DFT results

Sn2Te5 (space group No. 12); r2SCAN+rVV10; quadrupolar splitting (QS) of tin-119: 1.18 mm/s
Al3S4 (space group No. 227); r2SCAN meta-GGA; defect-free London length λL calculated with r2SCAN, including the spin-orbit correction if any: 53 nm; clean-limit coherence length (r2SCAN, with any SOC correction): 1879 nm; electron–phonon coupling constant times mean square phonon energy (r2SCAN, including any spin–orbit correction): 361 meV²; logarithmic average phonon frequency ω_log in r2SCAN, including any spin-orbit correction: 20.3 meV; pair-breaking current density in the absence of defects: 1.88 MA/cm²
Be2CdTe3 (space group No. 9); r2SCAN's bands fitted to HSE06's (with spin-orbit coupling); band-gap energy of the bands employed, from HSE06 with spin-orbit coupling (SOC): 2.41 eV
antifluorite Rb2O (space group Fm-3m); r2SCAN+rVV10; enthalpy of formation: -1.12 eV/atom; vs lab value: formation enthalpy -339 kJ/mol (298 K)
I-Cu2S4W; r2SCAN+rVV10; ρ: 4.96 g/cm³; formation energy ΔEcp relative to the most competing phases: 39 meV/atom; energy of cohesion: 4.66 eV/atom
Yb2Zn17 (space group No. 166); r2SCAN meta-GGA; enthalpy of formation: -0.24 eV/atom
Li2SiS3 (space group Cmc21), temperature: 300, mass of: Li, mass: 63.5; Boltzmann equation in the hybrid HSE06, with Li's mass set to 63.5; relative coherence contribution to the lattice thermal conductivity at 300 K (BTE, HSE06, mass of one element modified): 5.32 %; proportion of heat-carrying phonon scattering due to 4-phonon interactions at 300 K (Peierls-Boltzmann equation, HSE06 hybrid functional, one element assigned a different mass): 15.7 %; MFP above which phonons carry half of the heat at 300 K (HSE06 Boltzmann transport, mass of one element altered): 78.1 nm; HSE06 phonon BTE thermal conductivity in the a direction at 300 K with a modified mass for one atomic species: 2.29 W/m-K; lattice thermal conductivity along the b axis at 300 K from the Boltzmann transport equation in HSE06 with the atomic mass of one element changed: 2.65 W/m-K; c-axis κL at 300 K (HSE06, phonon BTE, one element's mass modified): 3.33 W/m-K
MnO3Zr (space group No. 161); HSE06 hybrid DFT; computed Eg (direct): 4.56 eV; computed SOC-corrected band gap: 4.53 eV
Co2NiV (space group No. 166); r2SCAN meta-GGA; enthalpy of formation: -0.11 eV/atom
LiNiVO4 (space group Imma); Boltzmann equation in r2SCAN+U; relative contribution of phonon coherences to the lattice thermal conductivity at 300 K (BTE, r2SCAN+U): 5.49 %; average phonon linewidth-to-frequency ratio at 300 K from the Boltzmann transport equation with r2SCAN+U: 2.49 %
ZrTa2C2 (space group R-3m); r2SCAN meta-GGA; magnetic moment: 0.00 μB per atom
Ge2LiTe3 (space group No. 62); r2SCAN+rVV10; enthalpy of formation: -0.30 eV/atom
N5Ta4(130) surface (space group No. 87); DFT (PBEsol); workfunction: 3.32 eV
Hg3CdTe4 (space group P-43m), temperature: 300; Boltzmann equation in PBEsol; average fractional linewidth Γ/ω at T = 300 K from the phonon BTE with PBEsol force constants: 3.84 %; ratio of off-diagonal to total phonon thermal conductivity at 300 K in a PBEsol BTE calculation: 5.77 %
Cu3Pt2Tb(21-31) surface (space group No. 191); r2SCAN meta-GGA; surface formation energy: 1.67 J m-2
PTeZr2 (space group No. 160); r2SCAN meta-GGA; spin polarization of the current (negative for minority spin): 0.00 %; smallest unscreened plasma frequency for any polarisation direction: 4.51 eV; intraband plasma frequency maximised over crystal directions: 4.57 eV; ρλ product: 14.1 10⁻¹⁶ Ω m²; resistivity × electron MFP, best axis: 13.3 10⁻¹⁶ Ω m²; ρλ along the worst axis: 14.6 10⁻¹⁶ Ω m²